Calculated properties

the gas-phase protolysis Cu(dmap)2 + N2H4 → Cu(NH2NH)(dmap) + Hdmap (Hdmap: 1-dimethylamino-2-propanol, dmap: 1-dimethylamino-2-propoxide) was studied in ωB97M-V//ωB97X-D3(BJ), where its Eckart transmission coefficient for the highest-energy transition state at 100 °C equals 1, its Eckart transmission coefficient for the highest-energy transition state at 200 °C equals 1, its Eckart transmission coefficient for the highest-energy transition state at 300 °C equals 1 and its Eckart transmission coefficient for the highest-energy transition state at 400 °C equals 1. Within r2SCAN on HSE06 geometries, iridium on the aluminum site (Ir$_{\mathrm{Al}}$) in AlN (aluminium nitride) (charge -1, spin 3/2, about C3v symmetry, nucleus: Al with 4 N at 1.85 to 1.90 Å, 3.2 Å from the atom with the most spin, mean of 3 alike) (remark: the isotropic part lacks core polarization) is found to have an isotropic hyperfine parameter a for ²⁷Al of 2.22 MHz and an axial part b of the aluminum-27 hyperfine interaction (A∥ = A$_{iso}$ + 2b) of 0.43 MHz. Within DFT (r2SCAN), a defect pair of tin on the gallium site and lithium on the gallium site (Sn$_{\mathrm{Ga}}$–Li$_{\mathrm{Ga}}$) in GaN (gallium(III) nitride) (most stable geometry for each charge state) (remark: the spin is unsure; not checked against measurements) is found to have a relaxation volume at charge +1, Fermi level at the top of the valence band of 7.6 Å³, a relaxation volume in charge state +1 with the Fermi level at the conduction band minimum of 13.3 Å³, a dE_f/dε_∥ ((001) biaxial strain, tension positive, charge state +1, E$_{F}$ = E$_{VBM}$) of -155 meV/%, a strain derivative of the defect formation energy for uniaxial stress along [100] (tensile strain positive), charge state +1, E$_{F}$ at the VBM, minimum over defect orientations of -55 meV/% and a strain coefficient of the formation energy (tension positive) for uniaxial loading along [100] with free lateral relaxation, most positive over orientations, charge +1, Fermi level at E$_{V}$ of -47 meV/%. Within HISS, a vacant O site near the interface of orthorhombic-phase Hf$_{0.5}$Zr$_{0.5}$O$_{2}$(100) on amorphous Al$_{2}$O$_{3}$ (3-coordinated site (all Al) in amorphous Al$_{2}$O$_{3}$, 2.9 Å away from interface 2) (remark: one site in one model; a metastable level in HSE06; the same calculation in HSE06 missed its lab check) is found to have a defect charge transition energy (+1/0) above the valence band edge of orthorhombic Hf$_{0.5}$Zr$_{0.5}$O$_{2}$ of 4.55 eV. Within r2SCAN ΔSCF, a defect pair of silicon on the boron site and beryllium on the boron site (Si$_{\mathrm{B}}$–Be$_{\mathrm{B}}$) in BN (boron nitride) (#216) (charge 0, atom: Si with 4 N at 1.65 to 1.69 Å, part of the defect) (remark: such values missed their lab check; the frozen core may make Si's shifts 10 to 20% too large) is found to have a Si 2p XPS chemical shift vs. Si on the B site (q = +1) of -0.81 eV, an initial-state component of the Si 2p XPS chemical shift, referenced to silicon substituting for boron in the +1 charge state of -0.81 eV and a final-state contribution to the Si 2p core-level shift relative to Si on the B site in charge state +1 of 0.00 eV. Within ωB97M-V/SMD//B3LYP-D4 with 12 explicit outer waters, the formation of [TiO(C$_{6}$H$_{5}$NO$_{2}$)(H$_{2}$O)$_{4}$]²⁺ from [TiO(H$_{2}$O)$_{5}$]²⁺ and C$_{6}$H$_{5}$NO$_{2}$ in aqueous solution with release of H$_{2}$O (ligand, in any protonation state: picolinate) (remark: not checked against measurements, and ωB97M-V/SMD's mean absolute error on binding constants is 2.5 log units) is found to have a log K value for the reaction at 25 °C of 2.0 and a standard reaction Gibbs energy at 25 °C of -11.2 kJ mol⁻¹. Within DFT (r2SCAN), an O atom (bonded to 1 In, 1 Ga and 2 Zn; 2.69 Å from the defect) at an O vacancy with one H 3.9 Å away (charge -1; as H on metal; the missing O was bonded to 2 In and 1 Ga; the metals nearest to the vacant site are In at 1.6 Å, In at 2.0 Å, In at 2.9 Å, In at 3.5 Å and Ga at 3.5 Å) in low-density amorphous InGaZnO$_{4}$ (5.24 g/cm³) (remark: not checked against measurements; a learned potential made the glass; metals trap two of the electrons, and in HSE06 such forms are almost never as stable as charge +1; without the cell's charged background, about 0.2 eV higher per unit of positive charge; with the core hole its sign may differ) is found to have an initial-state O 1s core-level binding energy shift relative to the O average in the defect-free film of 0.19 eV and a ΔE$_{B}$(O 1s, initial state) with respect to the same site in the defect-free cell of 0.19 eV. Within DFT (PBEsol), a zinc interstitial (Zn$_{\mathrm{i}}$) in fluorite calcium difluoride (in the most stable geometry along its diffusion pathway) (remark: not checked against measurements) is found to have a diagonal component of the isotropic elastic dipole tensor, P$_{11}$ = P$_{22}$ = P$_{33}$ (charge state 0, positive for lattice expansion) of 11.6 eV. Within HISS, B on Si's site next to Pt on Si's site in diamond cubic Si (Fd-3m) (net spin 1 μB at charge 0 and 0 μB at charge -1) (remark: such barriers missed their lab check, and real ones can be far lower) is found to have a Marcus barrier for electron capture in charge state 0 of 0.40 eV and a Marcus barrier for hole capture in charge state -1 of 1.44 eV. A defect pair of silicon on the lanthanum site and silicon on the lanthanum site (Si$_{\mathrm{La}}$–Si$_{\mathrm{La}}$) in hexagonal lanthanum(III) oxide (charge 0, C1 but nearly Cs symmetry, local vibrational mode: the 3rd highest of 6) was studied in PBEsol at r2SCAN's lattice (remark: its lab check passed, but had no case like this), where its harmonic wavenumber equals 800 1/cm. The reaction Ta(NMe2)5 → Ta(NMe2)4* + NMe2* (dissociative adsorption) on clean copper (111) surface (in-plane supercell area 0.88 nm²) was studied in RPBE//r2SCAN+rVV10 (remark: not checked against measurements), where its adsorption energy before reaction, E(adsorbed) − E(separated) equals 0.78 eV and its overall reaction energy, from the separated reactants to the product equals 2.28 eV. thermal ALD of Co on Co(0001) from CoCp(CO)2 and CH$_{3}$CH(CH$_{3}$)OH (doses: 10 Pa for 2 s then 100 Pa for 10 s, with 5 s purges) was studied in a mean-field microkinetic model on RPBE//rev-vdW-DF2 (worse than guessing on published processes) (remark: this model missed its lab check; the model has no sink for the precursor's carbon, so any that stays limits growth; saturation is unsure, as dense layers rebuild the surface; no growth of Co, with solid C favoured; that may be false, as this functional puts deposition too far uphill), where its net growth per cycle (GPC) of Co at 100 °C equals 0.0097 atoms/nm², its net growth per cycle (GPC) of Co at 200 °C equals 0.011 atoms/nm² and its net growth per cycle (GPC) of Co at 300 °C equals 0.00 atoms/nm². Within r2SCAN on r2SCAN+rVV10 geometries, a surface O atom (bonded to 3 Zn, and to Si of the adsorbate; 0.1 Å below the adsorbate-free surface's top heavy atom) beside reacted Si2H6 (split into H4Si2 (on O and Zn) and 2 × H (on Zn)) on clean wz-ZnO(10-10) surface (adsorbed at an areal density of 0.75/nm²) (remark: other products may be lower) is found to have a Q$_{Bader}$ of O (ground state) of -1.48 e and a Q$_{Bader}$ of O (final state, incl. core-hole charge) of -0.91 e. The recoil ejection of HfF5 from the surface of rearranged form of amorphous HfO2 with F, then modified (O replaced by 2 F: 3.3 per nm²) (outward-normal kick to the whole HfF$_{5}$ group incl. shared ligands, 1 Hf-O, 1 Hf-F and 4 F-Hf bonds to the surface, Hf 2.21 Å below the highest atom, 1.19 nm² cell, 0 K, one trajectory, 15.99 eV recoil) was studied in r2SCAN molecular dynamics (remark: may be off, as the trajectory didn't conserve energy well; a learned potential made the glass), where its largest displacement of any substrate atom when the HfF$_{5}$ fragment breaks free of the surface equals 1.70 angstrom. the reaction SiHI* → SiI* + H* on Mo/Si-terminated tetragonal MoSi2(110) was studied in harmonic transition-state theory on RPBE//rev-vdW-DF2 (remark: only an estimate, as no saddle converged; further bonds break past the saddle), where its log10(k$_{f}$/s⁻¹) at 200 °C equals 12.3, its log10(k$_{f}$/s⁻¹) at 300 °C equals 12.3, its log10(k$_{f}$/s⁻¹) at 400 °C equals 12.4 and its lg(k$_{rev}$/s⁻¹) at 300 °C, site-normalised, unit coverages equals 10.8. Carbon trapped by the nitrogen vacancy in HfN (hafnium mononitride) (#225) (C at a site neighboring 6 Hf) was studied in PBEsol on rescaled r2SCAN geometries (remark: not checked against measurements), where its vacancy trapping energy of interstitial carbon neglecting zero-point energy (positive when trapping is favorable) equals 6.32 eV and its trapping energy of interstitial carbon at the vacancy (positive if trapping is favourable, including r2SCAN zero-point energy) equals 6.32 eV. A surface O atom (bonded to H and 2 Al, and to Al of the adsorbate; 0.1 Å above the adsorbate-free surface's top heavy atom) beside the adsorbed product of the step (O)2AlMe* + H2O → (O)2Al(OH)* + CH4 (earlier: AlMe3 monomer binds at O-H and loses Me as CH4, then the grafted group loses Me as CH4 to another O-H) on hydroxylated alpha-phase Al$_{2}$O$_{3}$ (0001) with 15.3 × 10¹⁴ bridging OH groups per cm² (adsorbed at an areal density of 0.73/nm²) was studied in HSE06 ΔSCF on r2SCAN+rVV10 geometries (remark: its lab check passed, but had no case like this; the product may have lower forms), where its O 1s BE (vs. E$_{vac}$ of the adsorbate-free surface, one-point calibration to experiment) equals 537.24 eV and its ΔBE(O 1s) vs. the substrate peak equals 3.08 eV. Mo at the Σ3 (111)[1-10] symmetric tilt grain boundary in fcc Rh (substituting for Rh 2.2 Å from the boundary plane, one solute atom per 0.75 nm²) was studied in DFT (r2SCAN) (remark: this method missed its lab check), where its energy change on moving the solute from a substitutional site in bulk Rh to the segregation site equals -0.06 eV. a shorted capacitor of wurtzite Al0.67Sc0.33N (0001) between Mo(110) electrodes (8 cation planes thick, ordered alloy with zigzag chains of the rarer cation, bcc Mo strained to fit the film, single domain, with Ti in place of the metal of the electrode's first plane at its top interface, polarized toward the top interface, at the interface that the polarization points toward) was studied in r2SCAN+rVV10 (remark: not checked against measurements; an interface reacted), where its interfacial separation (outermost film cations to first electrode plane) equals 2.50 angstrom, its buckling of the first electrode layer equals 0.75 angstrom, its Bader charge summed over the near half of the electrode, per interface area equals 4.58 e/nm², its avg. Bader charge, outermost film N equals -2.12 e and its Δz$_{max}$ of the film's N beyond its outermost cations equals 2.39 angstrom. Within r2SCAN+rVV10, an O atom (in H5O3Si2; bonded to O and Si; accepting an H bond from O) of the adsorbed product of the step O-SiH2(SiH3)* + O3 → O-SiH(SiH3)(OOOH)* (earlier: Si3H8 binds at O-H and loses SiH3 as SiH4) on (101) face of alpha-cristobalite SiO$_{2}$ carrying 4.9 hydroxyls per square nanometre as single silanols (adsorbed at an areal density of 0.61/nm²) (remark: the product may have lower forms) is found to have a d_O-O of 1.48 angstrom, a d(O–Si) of 1.68 angstrom, a length of the hydrogen bond accepted from oxygen, measured between H and the acceptor of 2.22 angstrom and a vertical distance above the highest heavy atom of the adsorbate-free surface of 1.8 angstrom. phosphorus substituting for Co at the Σ9 (221)[1-10] symmetric tilt grain boundary in fluorite CoSi$_{2}$ (0.79 solute atoms/nm²) was studied in DFT (r2SCAN) (remark: not checked against measurements; the solute's site lies off the boundary plane), where its ΔE$_{seg}$, most stable site, referenced to the like site in bulk CoSi$_{2}$ (negative for binding) equals 0.06 eV. The reaction Pd* + 2 Cl* + C2H6(g) → Pd vacancy + PdCl(C2H5)(g) + HCl(g) at a top Pd atom (originally bonded to 4 Cl) on α-phase PdCl$_{2}$(110) (1.55 nm² slab cell) was studied in HSE06-D3(BJ)//r2SCAN+rVV10 (remark: r2SCAN+rVV10 missed its lab check on which materials etch), where its overall energy of reaction per atom etched equals 5.48 eV. Within LAK on r2SCAN geometries, an O vacancy holding one H (charge 0; as H on metal; the missing O was bonded to 1 In and 2 Ga; nearest metals Ga at 1.8 Å, Ga at 1.9 Å, In at 2.5 Å, In at 3.3 Å and Ga at 3.4 Å) in amorphous oxide of In and Ga in the atomic ratio 1:2 (remark: not checked against measurements; a learned potential made the glass; this form is never the stable one in HSE06) is found to have a standard deviation of the complete electron paramagnetic resonance line shape from hyperfine coupling to indium, gallium and hydrogen nuclei of 113.5 mT, an RMS field spread σ$_{B}$ of the whole In, Ga and H EPR hyperfine pattern about its center of gravity (largest single-nucleus contribution excluded) of 63.1 mT and a spin PR (fraction of the ~180-atom supercell) of 0.041. The reaction Si2H6(g) → SiH3* + SiH3* (dissociative adsorption) at two atoms of one trimer (bare As and bare As) on clean (111)B surface of GaAs with 2×2 reconstruction (in-plane supercell area 1.66 nm²) was studied in r2SCAN+rVV10, where its R_Si–As (product, shorter of two bonds formed) equals 2.36 angstrom and its length of the longer of the two newly formed Si–As bonds in the product equals 2.38 angstrom. Within HSE06 on r2SCAN geometries, the O atom (of those within 4 Å) whose 1s level changes most at an O vacancy holding one H (charge +1) in amorphous Ga-Zn oxide (Ga:Zn = 5:1) (remark: such values missed their lab check; a learned potential made the glass; some sites include a lasting rearrangement of the glass) is found to have a mean absolute ¹⁷O NQCC (C_Q) of 24 oxygen sites of 5.24 MHz, a minimum absolute nuclear quadrupole coupling constant C_Q of oxygen-17 among 24 sites of 3.00 MHz, a maximum absolute nuclear quadrupole coupling constant C_Q of oxygen-17 among 24 sites of 6.96 MHz, a 1σ width of the distribution of oxygen-17 quadrupolar coupling (C_Q) magnitudes over 24 sites of 0.94 MHz, a mean absolute ¹⁷O NQCC (C_Q) for the 9 sites with a first coordination shell of 2 Ga and 1 Zn of 5.24 MHz and an average of abs(C_Q) for oxygen-17 over the 12 sites where it is bound to 3 Ga of 5.48 MHz. Ge on Hf's site in HfZrO4 (Pc) (net spin 1 μB at charge +1 and 0 μB at charge 0) was studied in DFT (r2SCAN) (remark: such barriers missed their lab check, and real ones can be far lower), where its classical electron trapping barrier from configuration-coordinate potential energy curves, defect charge +1 before capture equals 1.78 eV. Within G₀W₀@r2SCAN + r2SCAN+rVV10 relaxation energies, a nitrogen interstitial (N$_{\mathrm{i}}$) in ordered AlSb$_{0.5}$As$_{0.5}$ (#115) (chemically ordered alloy) (remark: a lower state may be missing; spin-orbit coupling matters here, and is left out; not converged with the cell's size; not checked against measurements) is found to have a (+1/0) defect level above the top of the valence band of 0.45 eV. the addition MoO$_{2}$Cl$_{2}$(g) + HBr(g) → MoO(OH)BrCl$_{2}$(g) was studied in transition-state theory with Eckart tunneling on PW6B95-D3(BJ)//ωB97X-D3(BJ) (remark: not checked against measurements; may be far slower at low pressure), where its common logarithm of the high-pressure limiting rate coefficient in cm³ molecule⁻¹ s⁻¹ at 100 °C equals -21.4, its common logarithm of the high-pressure limiting rate coefficient in cm³ molecule⁻¹ s⁻¹ at 200 °C equals -19.8, its common logarithm of the high-pressure limiting rate coefficient in cm³ molecule⁻¹ s⁻¹ at 300 °C equals -18.7 and its common logarithm of the high-pressure limiting rate coefficient in cm³ molecule⁻¹ s⁻¹ at 400 °C equals -17.8. SiH2I2 adsorbed on Ru/Si-terminated CsCl-type RuSi(110) precovered with 6.2 CO per nm² (slab cell with a surface area of 0.97 nm²) was studied in r2SCAN+rVV10//rev-vdW-DF2 (remark: the same calculation in rev-vdW-DF2 missed its lab check on clean surfaces; it may split as it lands), where its binding energy to the surface (negative if bound) equals -1.26 eV and its E$_{ads}$ − E$_{ads}$(clean surface), positive if weaker equals 0.82 eV. Within r2SCAN+rVV10 on rescaled rev-vdW-DF2 geometries, the Ru(10-11) slab with a single Cu-for-Ru substitution at 0.3 Å depth (remark: the same calculation in rev-vdW-DF2 missed its lab check on pure metals) is found to have a Cu_Ru defect formation energy with chemical potentials from solid Cu and solid Ru of 0.00 eV and a seg. energy (ref. like site at depth 4.4 Å, negative favors this site) of -0.89 eV. N on O's site next to a vacancy of Mg in MgO (Fm-3m) (charge +1, spin 1, about Cs symmetry, nucleus: O with 5 Mg at 2.00 to 2.07 Å, 2.97 Å from the atom with the most spin) was studied in hybrid DFT (HSE06), where its ¹⁷O A-tensor eigenvalue of smallest magnitude equals -0.64 MHz, its intermediate-magnitude principal value of the ¹⁷O hyperfine tensor equals -0.67 MHz, its ¹⁷O principal hyperfine coupling constant (largest in magnitude) equals -4.87 MHz and its core-polarisation term of the isotropic ¹⁷O HFCC equals 0.90 MHz. Within PBEsol + non-self-consistent spin-orbit coupling on rescaled r2SCAN geometries, a freestanding nanowire (growth direction [100], diameter 0.92 nm) of Al$_{3}$Ru$_{2}$ (#139) (15 atoms/cell, cell formula Al$_{9}$Ru$_{6}$, 300 K, I ∥ wire axis) (remark: not checked against measurements) is found to have a ballistic conductance of 6.22 G₀, a Sharvin conductance per unit cross section G$_{Sh}$/A of 0.733 ×10¹⁵ S/m², an area-normalized ballistic conductance relative to bulk of 1.49 and a bulk-normalized conductivity (CRTA, same τ as bulk) of 1.12.